Calculated properties

The recoil ejection of O from the surface of initially clean Ru(10-10) with 1.1 O atoms added per nm² (topmost O, bonded to 3 Ru atoms of the slab, initial velocity along the outward normal, 0.92 nm² supercell, T = 0 K) was studied in r2SCAN, where its mean O–Ru anchoring bond length, pre-kick equals 2.02 Å, its net atomic charge from Bader analysis of the O atom about to be kicked equals -0.84 e and its average net atomic charge (Bader) per Ru atom bonded to it before the recoil is applied equals 0.22 e.
Within r2SCAN, an extra Ir atom in amorphous silicon oxycarbide with 9% C and no H (mean over cells' lowest sites) (remark: not checked against measurements; the glass is a bond-switching model) is found to have a charge-state transition level (2+/3+) referenced to the VBM of 0.08 eV, a charge-state transition level (+/2+) referenced to the VBM of 0.56 eV, a charge-state transition level (0/+) referenced to the VBM of 2.55 eV and a charge-state transition level (−/0) referenced to the VBM of 2.83 eV.
Within B3LYP-D4/C-PCM, the third transition state in the aqueous cleavage of the Si-O bond of Si(OH)3-OSi(OH)2F (a cluster model of SiO2) by H3PO4 (3 further explicit waters, etchant at 1 mol/L, associative path; at this point: Si-O breaks and H transfer) is found to have a distance between the central Si and the leaving O of 1.901 Å and an imaginary frequency magnitude of 277 cm^-1.
Au_Zn in zinc-blende ZnS (charge -1, atom: Zn with 4 S at 2.28 to 2.35 Å, 3.8 Å from the defect) was studied in HSE06 ΔSCF on r2SCAN geometries (remark: such values missed their lab check, which had only other elements), where its Zn 2p BE shift vs. pristine crystal equals -0.50 eV.
Within transition-state theory on RPBE with PBEsol's prefactor, a single Sn adatom at a B step (with a triangular microfacet) of Pd(111) (remark: the same calculation in r2SCAN+rVV10 missed its lab check on barriers; the slab's magnetism may be an artefact) is found to have a step-down hop rate per path at 25 °C of 120 s⁻¹, a step-down hop rate per path at 100 °C of 13000 s⁻¹, a step-down hop rate per path at 250 °C of 2.8e+06 s⁻¹ and a step-down hop rate per path at 400 °C of 5.4e+07 s⁻¹.
Within RPBE on r2SCAN geometries, tin diffusion by exchange with a vacancy in ditantalum carbide (space group P-3m1, trigonal) (on the Ta sublattice, in a pair with one Ta vacancy) (remark: not checked against measurements; activation energies built on it missed their lab check) is found to have an in-plane migration barrier, (001) plane of 4.33 eV, an upper bound on the 3D migration barrier of 6.28 eV and a peak energy of the highest impurity–vacancy exchange step, measured from the most strongly bound impurity–vacancy pair of 4.33 eV.
Within r2SCAN, the fcc Cu Σ5(310)[001] symmetric tilt grain boundary with substitutional Ni (0.20 nm² of GB area per Ni atom, stretched perpendicular to the GB plane at 0 K, in-plane lattice parameters fixed, bicrystal of 40 sites, 3.6 Å minimum width, GBs 12 Å apart, strain measured from the undoped bicrystal length, tension taken as positive) (remark: the boundary hardly binds this guest, so it's unlikely to reach this coverage) is found to have a normal stress at 0% strain of 1.5 GPa, a normal stress at 3% strain of 6.7 GPa, a normal stress at 6% strain of 10.5 GPa, a normal stress at 9% strain of 13.4 GPa, a normal stress at 12% strain of 15.7 GPa and a normal stress at 15% strain of 16.6 GPa.
The V_Zr-W_Hf complex in ordered Hf0.5Zr0.5O2 (space group Pc, monoclinic) (polar orthorhombic phase, Hf and Zr in alternate (001) planes, charge -3, spin 1/2, about C1 symmetry, nucleus: O with 1 W at 2.09 Å, 2 Zr at 2.14 to 2.38 Å and 1 Hf at 2.23 Å, 2.09 Å from the atom with the most spin) was studied in HSE06, where its smallest-magnitude principal value of the ¹⁷O hyperfine tensor equals 4.38 MHz, its ¹⁷O principal hyperfine coupling constant (middle by magnitude) equals 6.00 MHz, its principal component of A(¹⁷O) with the largest absolute value equals -10.1 MHz and its core contribution to the ¹⁷O Fermi contact term equals 2.52 MHz.
Within r2SCAN, an O atom (bonded to 3 Ga; 2.96 Å from the defect) at interstitial H (charge -1; as a hydroxyl; nearest metals Ga at 2.5 Å, Ga at 2.6 Å, Ga at 2.9 Å, Ga at 3.2 Å and Ga at 3.2 Å) in amorphous-phase Ga2O3 (remark: not checked against measurements; a learned potential made the glass; it may ionize in a larger cell; metals trap two of the electrons; without the cell's charged background, about 0.2 eV higher per unit of positive charge; with the core hole its sign may differ) is found to have an initial-state O 1s binding energy relative to the average for oxygen in the defect-free film of 0.70 eV and an O 1s binding energy shift in the initial-state approximation, relative to the same atom without the defect of 0.00 eV.
Within r2SCAN+rVV10, the band of the Ga-O stretch of O bonded to Ga and Mo (mixed with the symmetric Mo-O stretch of O bonded to Ga and Mo; the lower in wavenumber of 2 such; one mode per cell) at the reacting site after the step O-H* + O-MoO2Cl* → (O)2MoO2* + HCl (earlier: MoO2Cl2 binds at O-H and loses Cl as HCl) on amorphous InGaZnO4 surface model (OH coverage = 6.9 nm⁻²) (cell area 1.2 nm²) (remark: not checked against measurements; one small patch, and a learned potential made the glass; the product may have lower forms) is found to have an IR intensity per cell from the dynamic dipole normal to the surface of 6.6 km/mol.
Within RPBE-D3//r2SCAN+rVV10, WCl5 on mono-H-terminated Ge(100)-(2×1), both dimer atoms carrying one H each (non-dissociative adsorption, θ = 0.78 nm⁻²) (remark: not checked against measurements) is found to have an energy of adsorption, negative when adsorption is favorable of -0.94 eV.
The reaction O-Mo(NtBu)2(NMe2)* → O-Mo(NtBu)(NMe2)(NH)* + Me2C=CH2 (alkene elimination; following O-H* + Mo(NtBu)2(NMe2)2 → O-Mo(NtBu)2(NMe2)* + HNMe2; the grafted Mo is bonded to one O of the surface) on α-cristobalite SiO2(101) with 4.9 single Si-OH groups per nm² (1.63 nm² surface cell) was studied in HSE06-D3(BJ)//r2SCAN+rVV10 (remark: not checked against measurements; a lower path may exist), where its forward activation energy, maximum minimum-to-transition-state rise equals 2.46 eV.